Simulation summary

Task: estimate the PBEsol ΔSCF on r2SCAN+rVV10 geometries result for a surface Ga atom (bonded to 3 O, and to C of the adsorbate; 1.8 Å below the adsorbate-free surface's top heavy atom) beside intact adsorbed CO on bare amorphous InGaZnO4 (coverage 0.86 per nm²) (remark: its lab check passed, but had no case like this; one small patch, and a learned potential made the glass; a bond of the surface opens).
Answer: Ga 2p3/2 CLS relative to the substrate component -0.06 eV

Q: What does RPBE ΔSCF on r2SCAN+rVV10 geometries give for a Ga atom (bonded to Cl, and to 3 Cu of the surface) of intact adsorbed GaCl on pristine copper (111) substrate (θ = 1.14 nm⁻²) (remark: not checked against measurements)?
A: The Ga 2p3/2 XPS chemical shift referenced to Ga bonded to Cl in the free GaCl molecule after addition of the adsorbate-free surface's work function is -3.72 eV.

Q: What does PBEsol ΔSCF on r2SCAN+rVV10 geometries give for a surface Ga atom (bonded to 3 O, and to O of the adsorbate; 0.1 Å above the adsorbate-free surface's top heavy atom) beside reacted acetylacetone (enol) (split into C5H7O2 (on Ga) and H (on O)) on bare β-Ga2O3(010) (coverage 0.73 per nm²) (remark: its lab check passed, but had no case like this; the surface is metastable, as it has a lower form; other products may be lower)?
A: The Ga 2p3/2 CLS relative to the substrate component is 0.70 eV.

Task: estimate the HSE06 ΔSCF on r2SCAN+rVV10 geometries result for a surface Ga atom (bonded to 3 N, and to O of the adsorbate; level with the adsorbate-free surface's top heavy atom; Ga-N 1.90 to 1.93 Å, Ga-adsorbate O 1.87 Å) beside reacted acetylacetone (enol) (split into C5H7O2 (on Ga) and H (on N)) on clean (10-10) surface of GaN (θ = 1.01 nm⁻²) (remark: its lab check passed, but had no case like this; other products may be lower).
Answer: Ga 2p3/2 CLS relative to the substrate component 0.73 eV

Q: What does r2SCAN ΔSCF on r2SCAN+rVV10 geometries give for a surface Ga atom (bonded to 4 As; 1.6 Å below the surface's top heavy atom; one of 8 alike) of GaAs(100)-(2×2), ending in As dimers with one H each (remark: its lab check passed, but had no case like this)?
A: The Ga 2p3/2 CLS relative to the substrate component is 0.07 eV, the initial-state term of ΔEB(Ga 2p3/2) relative to the substrate line is -0.06 eV and the final-state relaxation term in BE(Ga 2p3/2) − BE(substrate Ga 2p3/2) is 0.13 eV.

Q: What does PBEsol ΔSCF on r2SCAN+rVV10 geometries give for a Ga atom (in C2H6Ga; bonded to 2 C, and to N of the surface) of the adsorbed product of the step N-H* + GaMe3 → N-GaMe2* + CH4 on β-Si3N4(0001) slab terminated by 6.0 NH2 and 6.0 NH per square nanometer of surface (θ = 0.67 nm⁻²) (remark: not checked against measurements; the product may have lower forms)?
A: The Ga 2p3/2 BE shift vs. Ga with 3 C neighbors in gaseous Me3Ga is -1.60 eV.

Q: What does PBEsol ΔSCF on r2SCAN+rVV10 geometries give for a Ga atom (in C4H10Ga; bonded to 2 C, and to O of the surface) of reacted GaEt3 (split into C4H10Ga (on O) and C2H5 (on Si)) on surface of dried amorphous SiO2, with exposed Si atoms under strain and 1.4 free OH per square nanometre (θ = 0.69 nm⁻²) (remark: not checked against measurements; one small patch, and a learned potential made the glass; the surface is metastable, as it has a lower form; other products may be lower)?
A: The core-level Ga 2p3/2 binding-energy shift (relative to Ga bonded to 3 C in gaseous GaEt3) is 0.45 eV.

Q: What does PBEsol ΔSCF on r2SCAN+rVV10 geometries give for a Ga atom (bonded to 3 C, and to 3 Ru of the surface) of intact adsorbed GaMe3 on pristine ruthenium (0001) substrate (θ = 0.99 nm⁻²) (remark: not checked against measurements; at best metastable, as a reacted form is lower)?
A: The core-level Ga 2p3/2 binding-energy shift (relative to Ga bonded to 3 C in gaseous GaMe3, after adding the adsorbate-free surface's work function) is -1.78 eV.

Task: estimate the RPBE ΔSCF on r2SCAN+rVV10 geometries result for a Ga atom (bonded to 3 C, and to N of the surface) of intact adsorbed GaMe3 on bare TiN(100) (coverage 0.86 per nm²) (remark: not checked against measurements; the hole is probably overscreened in this small cell).
Answer: core-level Ga 2p3/2 binding-energy shift (relative to Ga bonded to 3 C in gaseous GaMe3, after adding the adsorbate-free surface's work function) -3.07 eV

Q: What does PBEsol ΔSCF on r2SCAN+rVV10 geometries give for a Ga atom (in C2H6Ga; bonded to 2 C, and to Si of the surface) of reacted GaMe3 (split into C2H6Ga (on Si) and CH3 (on Si)) on bare Si(100) in the p(2×2) buckled-dimer reconstruction (θ = 0.85 nm⁻²) (remark: not checked against measurements; other products may be lower)?
A: The Ga 2p3/2 BE shift vs. Ga with 3 C neighbors in gaseous Me3Ga is -1.14 eV.

Q: What does HSE06 ΔSCF on r2SCAN+rVV10 geometries give for a Ga atom (in C4H10Ga; bonded to 2 C, and to 2 O of the surface) of reacted GaEt3 (split into C4H10Ga (on Al and O) and C2H5 (on Al)) on clean α-Al2O3(0001) (θ = 0.73 nm⁻²) (remark: not checked against measurements; other products may be lower)?
A: The core-level Ga 2p3/2 binding-energy shift (relative to Ga bonded to 3 C in gaseous GaEt3) is 0.37 eV.